Calculated properties

According to GFN1-xTB (tight binding), CuPt-ordered AlGaAs2 (+2.4% axial strain in the [0001] direction) has a softest optical mode frequency at q = 0 (negative if unstable) of 47.12 cm^-1.
At the PET-OMat-S (machine-learned potential) level, Sr4GeBr4 in P-43m, cubic shows a softest optical mode frequency at q = 0 (negative if unstable) of 46.40 cm^-1.